DFT results

crystal, case, method, remark, result
monoclinic hafnia, "Sn_Hf-Sc_Hf complex, charge 0, spin 1/2, about C1 symmetry, nucleus: Hf with 7 O at 2.04 to 2.23 Å, 2.23 Å from the atom with the most spin", PBEsol on HSE06 geometries, -, net spin on the atom (in its Voronoi cell) -0.009 electrons
"CH₂NH* on Al/Cu-terminated η2-CuAl(001), Miller indices in the b < c < a setting", -, detailed balance with unit sticking on r²SCAN+rVV10//rev-vdW-DF2, the same calculation in rev-vdW-DF2 missed its lab check on binding energies, log10 of the desorption rate constant in s⁻¹ (200 °C) -4.9; log10 of the desorption rate constant in s⁻¹ (300 °C) -1.0; log10 of the desorption rate constant in s⁻¹ (400 °C) 1.8
amorphous In-Ga-O with In:Ga = 1:5, "O atom (bonded to 1 In and 2 Ga; 3.53 Å from the defect) at interstitial H (charge -1; as a hydroxyl; nearest metals Ga at 2.2 Å, In at 2.6 Å, Ga at 2.8 Å, Ga at 2.8 Å and Ga at 3.1 Å)", r²SCAN, "such values missed their lab check; a learned potential made the glass; metals trap two of the electrons, and in HSE06 such forms are almost never as stable as charge +1; includes a lasting rearrangement of the glass; the sign means little, as η is near 1", quadrupole coupling C_Q of ¹⁷O -2.46 MHz; field-gradient asymmetry η 0.95
an O vacancy holding one H in amorphous In-Ti oxide (In:Ti = 5:1), "mean over sites, Fermi level at the conduction band minimum, against ½O2 and ½H2", HISS, "a learned potential made the glass; not checked against measurements; single trapped electrons weren't searched, and may be lower in hybrids; some of its traps are shallow in r2SCAN, and may ionise in a larger cell; at some sites another trap is over 1 eV lower", formation energy (charge -1) 4.58 eV